Simulation summary

formula; space group; case; method; remark; result
amorphous In-Ga-Zn-O (In:Ga:Zn = 1:1:2); -; O atom (bonded to 1 In and 3 Zn at 1.94 to 2.22 Å), defect-free, quenched sample 2; DFT-r2SCAN; "such values missed their lab check; a learned potential made the glass"; "quadrupole coupling C_Q of ¹⁷O 2.16 MHz; field-gradient asymmetry η 0.80"
hafnium silicate; #141; V_O–F_O center, in its lowest form at each charge; DD-r²SCAN; not checked against measurements; "transition level above valence band (+3/+1) 3.98 eV; pressure coefficient of the transition level's height above the valence band (+3/+1) -24 meV/GPa; pressure coefficient of the transition level's depth below the conduction band (+3/+1) 48 meV/GPa"
anatase polymorph of TiO2 with 1 O-site vacancy and substitution of 2 Ti by Er per 8 formula units; -; lowest arrangement found, stress-free, space group P1; r²SCAN+rVV10; "not checked against measurements; the anatase cell is probably only metastable; the anatase cell is partly reconstructed"; "shortest lattice constant 3.561 Å; middle lattice constant 3.740 Å; longest lattice constant 10.590 Å; volume per formula unit 35.11 Å³; largest displacement from an ideal site 1.57 Å"
adlayer of TiCp on Si-terminated C49-TiSi2(021) (axes a < c < b); -; 1.9 nm² cell; optB88-vdW//rev-vdW-DF2; not checked against measurements; "mean formation energy per adsorbate (0.5 per nm², against Ti(s), CH4(g) and H2(g)) 2.84 eV; mean formation energy per adsorbate (1.1 per nm², against Ti(s), CH4(g) and H2(g)) 2.86 eV; mean formation energy per adsorbate (1.6 per nm², against Ti(s), CH4(g) and H2(g)) 2.86 eV; mean formation energy per adsorbate (2.1 per nm², against Ti(s), CH4(g) and H2(g)) 2.98 eV; mean formation energy per adsorbate (2.6 per nm², against Ti(s), CH4(g) and H2(g)) 3.17 eV; mean formation energy per adsorbate (3.2 per nm², against Ti(s), CH4(g) and H2(g)) 3.33 eV"